Formula, Space group, Method, Result
monoclinic W5V2, C2/m, DFT (r2SCAN), Bader partial charge averaged over V sites 0.81 e; Bader partial charge averaged over W sites -0.32 e
rhombohedral Mo2BaTl2O8, R-3m, DFT (r2SCAN), Bader partial charge averaged over Tl sites 0.84 e; Bader partial charge averaged over Ba sites 1.69 e; Bader partial charge averaged over Mo sites 2.66 e; Bader partial charge averaged over O sites -1.09 e
orthorhombic CuNi3Ca3, Cmcm, DFT (r2SCAN), Bader partial charge averaged over Ca sites 1.27 e; Bader partial charge averaged over Ni sites -1.05 e; Bader partial charge averaged over Cu sites -0.65 e
monoclinic Ga4Mn3, C2/m, DFT (r2SCAN), Bader partial charge averaged over Mn sites 0.26 e; Bader partial charge averaged over Ga sites -0.20 e
monoclinic ZrPu2Ca3N6, C2/m, DFT (r2SCAN), Bader partial charge averaged over Ca sites 1.45 e; Bader partial charge averaged over Pu sites 1.99 e; Bader partial charge averaged over Zr sites 2.28 e; Bader partial charge averaged over N sites -1.77 e
tetragonal Pd9Mg2As, P4/mmm, DFT (r2SCAN), Bader partial charge averaged over Mg sites 1.62 e; Bader partial charge averaged over Pd sites -0.38 e; Bader partial charge averaged over As sites 0.20 e
monoclinic Bi2Rh, C2/m, r2SCAN+rVV10, Bader partial charge averaged over Rh sites -0.60 e; Bader partial charge averaged over Bi sites 0.30 e
hexagonal LaP, P6_3/mmc, r2SCAN+rVV10, Bader partial charge averaged over La sites 1.67 e; Bader partial charge averaged over P sites -1.67 e
CsK2LiBr4, Cmcm, r2SCAN+rVV10, Bader partial charge averaged over Cs sites 0.85 e; Bader partial charge averaged over K sites 0.83 e; Bader partial charge averaged over Li sites 0.90 e; Bader partial charge averaged over Br sites -0.85 e
monoclinic TaFeSe4, P2/m, r2SCAN+rVV10, Bader partial charge averaged over Fe sites 1.11 e; Bader partial charge averaged over Ta sites 1.89 e; Bader partial charge averaged over Se sites -0.75 e
orthorhombic Ga2GeS4, Cccm, DFT (r2SCAN), Bader partial charge averaged over Ga sites 1.31 e; Bader partial charge averaged over Ge sites 0.99 e; Bader partial charge averaged over S sites -0.90 e
NbMoTe4, Pm, r2SCAN+rVV10, Bader partial charge averaged over Nb sites 1.20 e; Bader partial charge averaged over Mo sites 0.67 e; Bader partial charge averaged over Te sites -0.47 e
ScZrGe2, Amm2, DFT (r2SCAN), Bader partial charge averaged over Sc sites 1.47 e; Bader partial charge averaged over Zr sites 1.35 e; Bader partial charge averaged over Ge sites -1.41 e
tetragonal AgBa4, P4/nbm, DFT (r2SCAN), Bader partial charge averaged over Ba sites 0.41 e; Bader partial charge averaged over Ag sites -1.63 e
monoclinic MoWSi4, C2/m, DFT (r2SCAN), Bader partial charge averaged over W sites 0.09 e; Bader partial charge averaged over Mo sites 0.17 e; Bader partial charge averaged over Si sites -0.06 e
hexagonal Pb2I3Br, P6_3mc, r2SCAN+rVV10, Bader partial charge averaged over Pb sites 1.05 e; Bader partial charge averaged over I sites -0.49 e; Bader partial charge averaged over Br sites -0.61 e